DFT results

| compound | space group | system | theory | result |
|---|---|---|---|---|
| InGaSe<sub>3</sub> | R32 | at the lattice parameters of InGaS<sub>3</sub> | HSE06+D3(BJ)-ATM | calculated minimum direct band gap 1.276 eV |
| D022 titanium trialuminide | I4/mmm | - | MACE-MPA-0 (machine-learned potential) | mean atomic volume 15.6 Å³/atom |